DFT results

orthorhombic IrNiGeSi (space group Pmm2, No. 25) by r2SCAN meta-GGA -> electronic density of states near the Fermi level (within about 0.4 eV) 0.281 states/eV per atom
tetragonal Zr2CO (space group P4/mmm, No. 123) by vdW-DF2 -> electronic density of states near the Fermi level (within about 0.4 eV) 0.377 states/eV per atom
trigonal GaAlNAs (space group P3m1, No. 156) by r2SCAN meta-GGA -> electronic density of states near the Fermi level (within about 0.4 eV) 0.103 states/eV per atom
trigonal WHfN (space group P31m, No. 157), N-site P (site 2 of 2), sublattice concentration 1/9 by DFT-LDA -> electronic density of states near the Fermi level (within about 0.4 eV) 0.360 states/eV per atom
trigonal AlIn2N2P (space group P3m1, No. 156), P-site Ge (next to 3 Al and 1 In), sublattice concentration 1/6 by GGA-PBEsol -> electronic density of states near the Fermi level (within about 0.4 eV) 0.126 states/eV per atom
CuZnO2 (space group P3m1), N substituting for O (site 2 of 6), 1 in 18 by DFT-LDA -> electronic density of states near the Fermi level (within about 0.4 eV) 0.750 states/eV per atom
tetragonal Nb2ZrHfO8 (space group I-42m, No. 121), neutral Hf self-interstitial, 24-site supercell by GGA-PBEsol -> electronic density of states near the Fermi level (within about 0.4 eV) 0.244 states/eV per atom
hexagonal Pd3Pt3Si2Ge (space group P-6, No. 174) by MS2 -> electronic density of states near the Fermi level (within about 0.4 eV) 0.186 states/eV per atom
HfZr3N4 (space group Cmmm) by GGA-PBEsol -> electronic density of states near the Fermi level (within about 0.4 eV) 0.316 states/eV per atom
orthorhombic Pt3Sc2Si2 (space group Pbam, No. 55) by vdW-DF-cx -> electronic density of states near the Fermi level (within about 0.4 eV) 0.235 states/eV per atom
AlB2-type hafnium diboride (space group P6/mmm, No. 191), Hf-site Mg, 12.5% Mg doping by GGA-PBE -> electronic density of states near the Fermi level (within about 0.4 eV) 0.127 states/eV per atom
orthorhombic WTa (space group Cmmm, No. 65), W-site Mo, 25% Mo doping by LAK -> electronic density of states near the Fermi level (within about 0.4 eV) 0.710 states/eV per atom
MoW2GeSi5 (space group Cm) by GGA-PBEsol -> electronic density of states near the Fermi level (within about 0.4 eV) 0.150 states/eV per atom, enthalpy of mixing ΔH_mix from the Cm end members W3GeSi5 and Mo3GeSi5 -1.050 meV atom⁻¹
tetragonal NiBe (space group P4/mmm, No. 123), biaxially strained by -0.8% in the (001) plane by GGA-PBE (remark: doubtful) -> electronic density of states near the Fermi level (within about 0.4 eV) 0.377 states/eV per atom
cubic Bi2Cs (space group Fd-3m, No. 227), Bi-site Sb, 25% Sb doping by GGA-PBEsol (remark: doubtful) -> electronic density of states near the Fermi level (within about 0.4 eV) 0.591 states/eV per atom
rhombohedral CGe2Si5 (space group R3m, No. 160) by GGA-PBE -> electronic density of states near the Fermi level (within about 0.4 eV) 0.095 states/eV per atom
tetragonal RuZrSr2O6 (space group I4/m, No. 87), O-site F (6-fold site), 16.7% F doping by GGA-PBEsol -> electronic density of states near the Fermi level (within about 0.4 eV) 0.373 states/eV per atom, spin polarization around the Fermi energy -53.31 %, total spin magnetic moment of the cell 0.999 μ_B, largest local spin magnetic moment μ_spin 0.553 μ_B
WMoN2 (space group P3m1), Nb substituting for W (site 2 of 2), 1 in 8 by GGA-PBE -> electronic density of states near the Fermi level (within about 0.4 eV) 0.415 states/eV per atom
HfZrN2 (space group C2/m), C substituting for N (next to 3 Hf and 3 Zr), 25% C by GGA-PBEsol -> electronic density of states near the Fermi level (within about 0.4 eV) 0.280 states/eV per atom
rhombohedral NbHf3C4 (space group R-3m, No. 166), neutral Nb vacancy, 32-site supercell by GGA-PBE -> electronic density of states near the Fermi level (within about 0.4 eV) 0.265 states/eV per atom
cubic TiZr3N4 (space group Pm-3m, No. 221), neutral Ti vacancy, 32-site supercell by optB88-vdW -> electronic density of states near the Fermi level (within about 0.4 eV) 0.380 states/eV per atom
germanium-IV, Sb substitutional, 12.5% Sb doping by AM05 -> electronic density of states near the Fermi level (within about 0.4 eV) 0.352 states/eV per atom
Ta3TiC4 (space group Pm-3m) by r2SCAN meta-GGA (remark: doubtful) -> electronic density of states near the Fermi level (within about 0.4 eV) 0.322 states/eV per atom
HfZrCO (space group R3m), neutral Zr-on-Hf antisite, 28-atom cell by DFT-LDA -> electronic density of states near the Fermi level (within about 0.4 eV) 0.291 states/eV per atom